| formula | symmetry | system | method | remark | result | expt. |
|---|---|---|---|---|---|---|
| Na4CaBi2 | P21/m | (001) surface | r2SCAN+rVV10 | - | ionization energy 2.73 eV | - |
| MnCd2In4Pb2 | Cmmm, #65 | - | r²SCAN | - | largest atomic moment 3.96 μB; magnetisation 0.00 T; size of the spin polarisation at Fermi level 0.00 %; lead of parallel spins over the best other order -4 meV per magnetic atom | - |
| GdReCo(101) slab | Imma, #74 | - | r²SCAN | - | surface energy 1.64 J/m2 | - |
| CuTiNbO5 | P21/c, #14 | NSP calculation | HSE | - | calculated least direct gap 2.46 eV; density 4.78 g/cm³ | - |
| Hf4SeS3 | P-6m2 | - | r²SCAN | - | bulk modulus 153 GPa | - |
| SrCdO2 | P3m1, #156 | - | HSE | or more | least vertical distance from the electrons' band to the next, near its edge, in HSE06 3 eV | - |
| Ca2Lu3Zn2N5 | I4/mmm, #139 | - | r²SCAN | - | ratio of the second-greatest to the greatest of the three principal plasma energies 1; share of sunlight that a flat surface absorbs 65 %; transmittance of daylight through a film 10 nm thick 64 %; plasmonic quality −ε1/ε2 at 633 nm 0.00; reflectance at 633 nm 18 %; contrast of the reflectance between polarisations at 633 nm 2 points | - |
| C10H17 | P-1, #2 | - | HSE06+D3 | - | calculated least direct gap 3.57 eV; density 1.09 g/cm³; energy above competing phases 76 meV/atom | - |
| K3As4OBr2Cl4F7(011) slab | P1, #1 | - | r²SCAN | - | surface energy 0.13 J/m2 | - |
| L10 MnPd | P4/mmm, #123 | - | r²SCAN | - | largest atomic moment 4.13 μB; magnetisation 0.00 T; size of the spin polarisation at Fermi level 0.00 %; lead of parallel spins over the best other order -167 meV per magnetic atom | MnPd (CuAuI type, P4/mmm): ordered moment = 4.4 μB (for Mn, 298 K, neutron diffraction) |
| La2NiIrO6 | P21/c | - | r2SCAN+U | - | net magnetic moment 0.10 μB/atom | - |
| Tc8RhGe | Amm2, #38 | - | r²SCAN | - | net magnetic moment 0.00 μB/atom | - |
| IrBe5 | F-43m | - | time-dependent r2SCAN | - | main peak of electron energy loss by TDDFT 22.4 eV | - |
| rutile SnO2 | P42/mnm, #136 | temperature: 300 | Boltzmann equation in the hybrid HSE06 | - | mean lattice thermal conductivity in HSE06 at 300 K 46.8 W/(m K); lattice thermal conductivity in its worst direction at 300 K by the Boltzmann equation in HSE06 39.72 W/(m K); ratio of the best direction's lattice thermal conductivity to the worst's at 300 K by the Boltzmann equation in HSE06 1.54; mean width of the phonons, as a share of their frequency, at 300 K by the Boltzmann equation in HSE06 0.69 %; share of the lattice thermal conductivity that is tunnelling between modes at 300 K by the Boltzmann equation in HSE06 0.36 % | thermal conductivity = 0.302 W/(cm K) (ceramic, 310.5 K, 98 wt% SnO2, bulk density 6.56 g/cm3) |
| TlCuCdTe2 | Pnma, #62 | - | r²SCAN | - | formation energy -0.31 eV/atom | - |
| Rb3Zn4As4I | P4/mmm, #123 | - | r²SCAN | - | volume 26.9 Å³/atom | - |
| AlTa7N8 | Fm-3m, #225 | - | r²SCAN | - | shear modulus 129 GPa; Young's modulus 343 GPa | - |
| RbTlEr4Ta2W4O24 | P-1, #2 | - | PBE0 | 4f levels left out | calculated least direct gap 6.37 eV | - |
| HfTaO3N | Amm2, #38 | - | r²SCAN | - | volume 12.2 Å³/atom | - |
| Fe2Co | C2/m, #12 | - | r²SCAN | - | bulk modulus 196 GPa | - |
| Y2MgZrS6 | P21/c | - | r2SCAN+rVV10 with the gap of HSE06, with independent particles | - | highest principal long-wave refractive index 2.68; energy of the single oscillator that stands for its dispersion 5.3 eV | - |
| CaMgSn | F-43m | - | r²SCAN | - | shear modulus 26 GPa; Young's modulus 64 GPa | - |
| MnBe3 | Pm-3m, #221 | - | GGA-PBEsol | - | formation energy -0.15 eV/atom | - |
| Mg2CdAs2 | Ibca | - | r²SCAN | - | net magnetic moment 0.00 μB/atom | - |
| CoTaN2 | R-3m, #166 | - | r²SCAN | - | density 11.12 g/cm³; energy above competing phases 228 meV/atom; cohesive energy 6.19 eV/atom | - |
| ScRhO3(11-20) slab | R3c, #161 | - | r2SCAN+rVV10 | - | ionization energy 5.29 eV | - |
| CuBe2AlO4 | P-3m1 | - | r2SCAN, Reuss's bound at 300 K | - | Reuss bulk modulus at 300 K by r2SCAN 194.9 GPa | - |
| Ti10Ta5C12 | R3 | - | r²SCAN | - | bulk modulus 251 GPa | - |
| HgTe2 | P-4m2, #115 | - | r2SCAN+rVV10, for the best-conducting or the mean polarisation | above a zero of ε1 at 4.60 eV that is too damped to count | energy of the lowest plasmon for the best-conducting or the mean polarisation 11.92 eV | - |
| V3Mo3C5 | Cm | spin-orbit: if heavy | anisotropic Eliashberg theory in r2SCAN | - | superconducting temperature by anisotropic Eliashberg theory in r2SCAN, with any correction for spin-orbit coupling 2.3 K | - |
| InS | I4/mmm | - | r2SCAN+rVV10 | - | formation energy -0.69 eV/atom | InS (Pnnm): formation enthalpy = -138.1 kJ/mol (298.15 K) |
| NdCrBeB3(131) slab | Cmmm, #65 | - | r²SCAN | - | surface energy 1.98 J/m2 | - |